Simulation summary

| Compound | Theory | Remark | Reaction energy (each species adsorbed separately) [eV] |
|---|---|---|---|
| reaction MoHCp(CO)3* → MoHCp(CO)2* + CO* on Mo(110) | optB88-vdW//rev-vdW-DF2 | this method puts whole depositions too far uphill | -0.61 |
| *CH3C(CH2)CHC(CH3)CH2O → *CH3C(CH)CHC(CH3)CH2O + *H over Ru(0001) | r2SCAN+rVV10//rev-vdW-DF2 | not checked against measurements | -0.58 |